We ran MS0 on Ce2Pd4CuGa3 (P-4m2) (remark: doubtful: the cells may be in different spin or electronic states, so their differences needn't come from the stated change) and found that its net magnetization is 0.21 μB per atom.

We ran HSE03 on PdNi4 (I4/m) and found that its net magnetization is 0.74 μB per atom.

When the (100) surface of Sr2Cu2CoO2S2 (I4/mmm) (3.8 Å film) is calculated with PBEsol, the net magnetization is 0.29 μB per atom.

When a (11-20)-oriented slab of IrCo2Ni (t ≈ 8 Å, outermost Co atoms replaced with Rh) is calculated with HSE06, the net magnetization is 1.26 μB per atom.

We ran WC on the LuCoH3 (100) surface (Cmcm) (d_slab = 3.5 Å) and found that its net magnetization is 0.20 μB per atom.

We ran MS1 on GdGa3O6 (C2/m) and found that its net magnetization is 0.70 μB per atom.

We ran BEEF-vdW on the Co2Pt2Ni3 (100) surface (C2/m) (d_slab = 4.0 Å) and found that its net magnetization is 1.02 μB per atom.

We ran PBEsol+SOC on the RbGdTe4 (100) surface (P4/nbm) (d_slab = 10.1 Å) and found that its net magnetization is 1.16 μB per atom.

When the (100) surface of Fe2PtNi (I4/mmm) (3.6 Å film) is calculated with PBEsol, the net magnetization is 1.77 μB per atom.

We ran r2SCAN on the Nb2Co3Zn2 (0001) surface (R-3m) (d_slab = 6.3 Å) and found that its net magnetization is 0.10 μB per atom.

When the AcCuTeO6 (11-20) surface (P312) (d_slab = 5.2 Å) is calculated with r2SCAN, the net magnetization is 0.00 μB per atom.

We ran HSE06 on the holmium oxide fluoride (10-11) surface (R-3m) (d_slab = 6.4 Å) and found that its net magnetization is 1.33 μB per atom.